[PBE0] rhombohedral In7P2As2Sb3 (space group R3m): volume per atom = 30.2 Å³/atom
[MACE-MPA-0 (machine-learned potential)] monoclinic Ca4SrS5 (space group C2/m): volume per atom = 24.3 Å³/atom